DFT results

We ran r2SCAN+rVV10 on NaLiZnGeO4 in I-4 and found that its average volume per atom is 11.7 Å³/atom.
We ran r2SCAN meta-GGA on ordered Sr₂Ge₀.₅Si₀.₅ in P4/mmm and found that its net spin moment is 0.00 μB/atom.